First-principles data

r²SCAN run on MgAuF5 in P-1, neutral Au vacancy, 28-atom cell finished: calculated E_LUMO − E_HOMO = 1.045 eV
rVV10 run on Pt2TaS2Se4 in Cm, free-standing 2D crystal, 1 layer finished: energy of cleavage = 0.54 J/m^2
r²SCAN run on SrMg4O5 (strontium magnesium oxide) in C2/m finished: electron band mass = 0.39 m₀
PBEsol run on Cu2InGaS4 in I-42m, Ag substituting for Cu, 12.5% Ag finished: calculated largest energy gap near the Fermi level = 0.212 eV, calculated E_LUMO − E_HOMO = 0.212 eV
HSE06 run on barite-type TlO4Cl, (0 1 0) facet, 8.6 Å film finished: electron affinity (EA) = 2.39 eV
HSE06 run on nine-layer rhombohedral barium ruthenium trioxide, F incorporated on the O sublattice (site 2 of 2), 1 in 18 (remark: doubtful: the cells may differ in a second way, such as a distortion that only some of them made, so their differences needn't come from the stated change) finished: substitution energy E_sub = -1.70 eV
HSE12s run on Sc2TiO5 in Cmcm, (001) surface, 10.0 Å film finished: calculated Eg^dir = 5.869 eV
PBEsol run on intermetallic HfRhNi4 in F-43m, Ir incorporated on the Rh sublattice, 1 in 4 finished: mean density of states in a window of roughly ±0.4 eV centred on EF = 1.387 states/eV per atom